We ran HSE06 hybrid DFT on Nb1 Pt1 Se1 Sn2 Te7 in Pm and found that its density of states within about 0.4 eV of the Fermi energy is 0.342 states/eV per atom. We ran rev-vdW-DF2 on Ag3 Fe2 Ge1 in P6_3/mmc and found that its density of states within about 0.4 eV of the Fermi energy is 0.794 states/eV per atom, its spin polarisation of the electronic states near the Fermi level is -57.77 % and its maximum local spin moment is 2.916 μ_B. When Cu3 Fe6 Ir2 Pd1 in P4/mmm is calculated with r2SCAN meta-GGA, the density of states within about 0.4 eV of the Fermi energy is 0.769 states/eV per atom, the spin polarisation of the electronic states near the Fermi level is -34.36 % and the maximum local spin moment is 3.160 μ_B. When Ag3CuBr8 in R-3m (at 2 GPa) is calculated with AM05, the density of states within about 0.4 eV of the Fermi energy is 0.867 states/eV per atom. When TaNbCo in P4/nbm is calculated with DFT (PBEsol), the density of states within about 0.4 eV of the Fermi energy is 0.959 states/eV per atom. When Mo6Al7 in R-3m (-1% uniaxial strain along [0001]) is calculated with r2SCAN meta-GGA, the density of states within about 0.4 eV of the Fermi energy is 0.526 states/eV per atom, the strain-induced change in total energy is 1.600 meV atom⁻¹ and the uniaxial stress σ (positive in tension) is -3.389 GPa. When Co6 Pd1 Pt1 Zr8 in P2/m is calculated with r2SCAN meta-GGA, the density of states within about 0.4 eV of the Fermi energy is 0.768 states/eV per atom, the spin polarisation of the electronic states near the Fermi level is 18.98 %, the G_H is 52.00 GPa, the E_VRH is 138.8 GPa, the maximum local spin moment is 1.613 μ_B and the ν_VRH is 0.334. When Co2 Nb2 Ti1 W1 in I4mm (ε_biax = +3% in the (001) plane) is calculated with DFT (PBEsol), the density of states within about 0.4 eV of the Fermi energy is 1.151 states/eV per atom, the strain-induced change in total energy is 30.33 meV atom⁻¹ and the average in-plane normal stress (+ tensile, − compressive) is 10.67 GPa. When Ni3 Pd3 Sn2 in P2_1/m ([001]–[010] shear strain: +1.5%) is calculated with SG4, the density of states within about 0.4 eV of the Fermi energy is 0.696 states/eV per atom, the strain-induced change in total energy is 0.657 meV atom⁻¹ and the shear stress is 0.980 GPa. We ran v2-sregTM on C1 Cr3 P1 in Cmcm (spin-restricted) and found that its density of states within about 0.4 eV of the Fermi energy is 1.012 states/eV per atom. When C6 Mn23 in Fm-3m is calculated with GAM (remark: doubtful), the density of states within about 0.4 eV of the Fermi energy is 0.912 states/eV per atom, the spin polarisation of the electronic states near the Fermi level is 5.07 % and the maximum local spin moment is 2.995 μ_B. We ran DFT (PBEsol) on Cu1 Nb16 Pt1 in Cmmm (+2.4% (010) biaxial strain, out-of-plane dimension fixed) and found that its density of states within about 0.4 eV of the Fermi energy is 1.032 states/eV per atom, its strain-induced change in total energy is 23.94 meV atom⁻¹ and its average in-plane normal stress (+ tensile, − compressive) is 8.744 GPa. When ordered Sn0.25Si0.75C2 in P3m1 is calculated with mBEEF, the density of states within about 0.4 eV of the Fermi energy is 0.094 states/eV per atom. We ran DFT (PBEsol) on Ag3 Se4 Te1 in Cmmm (-1% uniaxial deformation along [001]) (remark: doubtful) and found that its density of states within about 0.4 eV of the Fermi energy is 0.429 states/eV per atom. When Mo1 O6 Rb1 Te1 in P-31m is calculated with r2SCAN meta-GGA, the density of states within about 0.4 eV of the Fermi energy is 0.220 states/eV per atom, the spin polarisation of the electronic states near the Fermi level is 51.09 %, the maximum local spin moment is 0.618 μ_B and the energy difference ΔE with respect to the P312 ordered configuration is 37.24 meV atom⁻¹. When Nb1 Se6 Te2 Zr3 in P3m1 (at the lattice parameters of NbMo3Se6Te2) is calculated with rev-vdW-DF2, the density of states within about 0.4 eV of the Fermi energy is 0.770 states/eV per atom.